Computed values

the second transition state in the aqueous cleavage of the Si-O bond of Si(OH)3-OSn(OH)3 (a cluster model of a silicate of Sn) by water (3 further explicit waters, in pure water, associative path; at this point: H transfer) was studied in ωB97M-V/SMD//B3LYP-D4, where its Wiberg bond index of the Si–O bond to the leaving group equals 0.58, its central Si atomic charge (IAO) equals 1.88 e and its intrinsic atomic orbital (IAO) charge of the departing oxygen equals -0.84 e.

Within RPBE//rev-vdW-DF2, Cu(iPr-amd) adsorbed on Al-terminated θ-CuAl2(001) precovered with 0.5 iPr-amd per nm² (1.83 nm² cell, iPr-amd: N,N'-diisopropylacetamidinate) (remark: the same calculation in rev-vdW-DF2 missed its lab check on clean surfaces) is found to have an adsorption energy (negative values indicate binding) of -2.65 eV and an adsorption energy penalty vs. the clean surface (positive = weaker binding) of 0.22 eV.

Within one-shot HSE06 on r2SCAN+rVV10 orbitals and geometries, a freestanding HfO2 membrane with (001) faces and 6 cation layers, derived from the tetragonal P42/nmc polymorph (Miller indices referred to a 3.6 × 3.6 × 5.2 Å cell, 2 H2O adsorbed per 25 Å² surface cell on each side) (remark: not checked against measurements; the film left that phase as it relaxed, and what it became depends on the search; sensitive to the arrangement of H; the k-mesh can miss a band edge) is found to have an ionisation energy (mean of both faces) of 7.27 eV and a depth of the conduction band minimum below the vacuum level, averaged over both faces of 1.29 eV.

An O atom (in a molecule with no bond to the surface; bonded to C; accepting 2 H bonds from O) of intact adsorbed benzaldehyde on hydroxylated α-Al2O3(0001), with 15.3 bridging OH per nm² (coverage 0.73 per nm²) was studied in r2SCAN ΔSCF on r2SCAN+rVV10 geometries (remark: not checked against measurements; less sure, as electrons probably drifted into a level that the hole pulls down), where its core-level O 1s binding-energy shift (relative to O bonded to C in gaseous benzaldehyde) equals -1.11 eV and its final-state (screening) part of the O 1s shift (relative to O bonded to C in gaseous benzaldehyde) equals -1.12 eV.

Within r2SCAN, an O atom (bonded to 2 Ga and 1 Zn; 3.63 Å from the defect) at an O vacancy holding two H (charge +2; as one H on metal and a hydroxyl; the missing O was bonded to 2 Ga and 1 Zn; nearest metals Ga at 1.7 Å, Zn at 2.0 Å, Ga at 2.5 Å, Zn at 2.9 Å and Ga at 3.1 Å) in a-GaZnO (Ga:Zn = 2:1) (remark: not checked against measurements; a learned potential made the glass; includes a lasting rearrangement of the glass; without the cell's charged background, about 0.2 eV higher per unit of positive charge; with the core hole its sign may differ) is found to have a ΔE_B(O 1s, initial state) with respect to the pristine-film O average of 0.30 eV and an O 1s BE shift (initial state only, same atom, defective minus pristine) of -0.21 eV.

Within PBEsol on r2SCAN geometries, La on Si's site (2.9 Å into the amorphous SiO2 from the electrode's outer plane; nearest its centre are La at 0.0 Å, O at 2.2 Å and O at 2.3 Å) in a stack of amorphous SiO2 between TiN(001) electrodes with 1.7 more O per nm² (remark: atoms' shifts narrowly missed their lab check; one small model of the interface; atoms move off their sites) is found to have an initial-state Si 2p binding energy shift due to the defect, for a single atom 3.4 Å from the defect centre of -0.44 eV, an initial-state Ti 2p binding energy shift due to the defect, for a single atom 3.4 Å from the defect centre of -0.33 eV, an initial-state Ti 2p binding energy shift due to the defect, for a single atom 3.5 Å from the defect centre of 0.26 eV, a defect-induced initial-state Si 2p binding-energy shift for one atom 3.6 Å from the defect center (lower-valued of 2 site types at that distance) of 0.26 eV, an initial-state Si 2p core-electron binding energy shift (ΔCEBE) induced by the defect on one atom lying 3.6 Å from its centre, the higher in value of 2 classes at that radius of 0.47 eV and an initial-state O 1s binding energy shift due to the defect, for a single atom 3.6 Å from the defect centre of 0.00 eV.

Sn on In's site next to interstitial H in zinc-blende InP [F-43m] (in its lowest form at each charge) was studied in HSE06, where its change in defect formation energy at -1.5% volumetric strain under hydrostatic deformation, charge state 0 equals 57 meV, its change in defect formation energy at +1.5% volumetric strain under hydrostatic deformation, charge state 0 equals -60 meV, its ΔE_f at -2% biaxial strain in the (001) plane, lowest-energy defect orientation, q = 0 equals 63 meV, its ΔE_f at +2% biaxial strain in the (001) plane, lowest-energy defect orientation, q = 0 equals -82 meV, its ΔE_form (-1% strain, uniaxial stress ∥ [110], q = 0, most stable orientation) equals -4 meV and its ΔE_form (+1% strain, uniaxial stress ∥ [110], q = 0, most stable orientation) equals -40 meV.

Within r2SCAN, interstitial S in TaSi2 [P6222] (another low site, S next to 4 Si and 3 Ta, host Si displaced off the lattice sites, 0.83 Å from the nearest ideal Si site) is found to have a partial charge on sulfur from Bader analysis of -1.63 e and a Bader atomic volume of sulfur of 16.1 Å3.

Within ωB97M-V//ωB97X-D3(BJ), gaseous PdH(hfac) (name: (hexafluoroacetylacetonato)hydridopalladium) (remark: not checked against measurements) is found to have an IP_vert of 9.65 eV, an AIE (cation rearranges) of 7.37 eV, a VEA of 1.99 eV, an adiabatic electron affinity E_ea of 2.58 eV and an anion vertical electron detachment energy (VEDE) of 3.15 eV.

Within r2SCAN on r2SCAN+rVV10 geometries, a C atom (bonded to H, N and C; one of 2 alike) of intact adsorbed pyridine on amorphous Ta2O5 with a surface OH density of 4.7 nm⁻² (at a coverage of 0.79/nm²) (remark: one small patch, and a learned potential made the glass; the surface is metastable, as it has a lower form) is found to have a Q_Bader of C (ground state) of 0.54 e, a Bader charge of C with the core hole (hole charge included) of -0.70 e, a Bader electron gain ΔN of the adsorbate in response to core ionization (overestimates the transferred charge) of 0.15 and a full span of initial-state C 1s XPS shifts within the set of like atoms (highest − lowest) of 0.16 eV.

the formation of SiCl* and Cl* from SiCl2* on the Co/Si-terminated CoSi(100) slab with O preadsorbed at an areal density of 10.2 nm⁻² (1.17 nm² of surface per periodic cell) was studied in r2SCAN+rVV10//rev-vdW-DF2 (remark: the same calculation in rev-vdW-DF2 missed its lab check on clean surfaces' barriers; the surface itself rearranges; the energy of spin polarization is rev-vdW-DF2's; the layer rearranges into a lower form than its reference; an adsorbed state may be short-lived; the saddle has no imaginary mode on a rigid slab; counts from the reactant's rearranged layer; may include a further rebuilding of the surface; the slab's lower magnetic state isn't used), where its reverse activation energy relative to the separately adsorbed products equals 0.09 eV.

H at the Σ3(112)[1-10] symmetric tilt GB in fcc Al (interstitial solute, N/A = 1.28 nm⁻²) was studied in r2SCAN + Landauer transport (remark: this method missed its lab check on pure metals' clean boundaries; the solute changed the boundary's structure; may not be converged), where its segregation-induced change in GB specific resistance equals 0.010 fΩ m², its specific resistance equals 0.348 fΩ m², its average reflection probability R equals 33.0 % and its Landauer conductance per unit cross-sectional area equals 0.9488 ×10¹⁵ S/m².

An O atom (neighbours Zn at 1.94 Å (which has 4 O), In at 2.06 Å (2 O), In at 2.10 Å (6 O); 3.34 Å from the defect) at an O vacancy holding one H (charge 0; as H on metal; the missing O was bonded to 1 In, 1 Ga and 1 Zn; nearest metals Ga at 1.7 Å, Zn at 1.9 Å, In at 2.5 Å, In at 3.7 Å and In at 3.9 Å) in amorphous indium gallium zinc oxide with an atomic ratio of In:Ga:Zn = 2:1:1 was studied in HSE06 on r2SCAN geometries (remark: not checked against measurements; a learned potential made the glass; it may ionize in a larger cell; this form is never the stable one in HSE06), where its ¹⁷O Fermi contact term equals -60.1 MHz, its principal value of A(¹⁷O) with the smallest magnitude equals -47.8 MHz, its principal ¹⁷O HFCC (middle in magnitude) equals -48.6 MHz and its largest-magnitude principal component of the oxygen-17 hyperfine interaction equals -84.0 MHz.

Within rev-vdW-DF2 with spin-orbit coupling, a bilayer of GaSe-type In2SSe (Se-In-In-S from the bottom) on GaSe-type In2SSe (S-In-In-Se from the bottom) in AbbA CbbC stacking (sites lettered from the bottom, anions in capitals) (remark: not checked against measurements) is found to have a valence band maximum with respect to the top-side vacuum level, at 0.22 of the Γ→K distance of -6.129 eV, a layer 1 character of the valence-band maximum (bottom layer = 1) of 50 %, a layer 2 character of the valence-band maximum (bottom layer = 1) of 50 %, a CBM energy at the Γ point referenced to the top-surface vacuum level of -5.103 eV, a layer-projected weight of the conduction band minimum (CBM) on layer 1 from the bottom of 50 % and a layer-projected weight of the conduction band minimum (CBM) on layer 2 from the bottom of 50 %.

Within optB88-vdW on rev-vdW-DF2 geometries, an ordered monolayer of the amine C10H6F17N (R-NH2 → RNH2*, R = 1H,1H,2H,2H-perfluorodecyl) on bare (010) facet of the β polymorph of Ga2O3 (remark: not checked against measurements; the uncoated surface has a lower, rebuilt form; a small difference, which magnifies errors) is found to have a reaction energy per additional molecule as coverage goes from 1.46 to 2.91 nm⁻² (negative if favourable) of -2.6 eV.

Within r2SCAN, an O atom (bonded to 1 In and 2 Ga; 3.40 Å from the defect) at an O vacancy (charge +2; the missing O was bonded to 1 In and 2 Ga; nearest metals Ga at 2.0 Å, Ga at 2.1 Å, In at 2.2 Å, Ga at 3.3 Å and Ga at 3.5 Å) in a-InGaO (In:Ga = 1:2) (remark: such values missed their lab check; a learned potential made the glass) is found to have a C_Q(¹⁷O) of 5.73 MHz and an EFG tensor asymmetry of 0.65.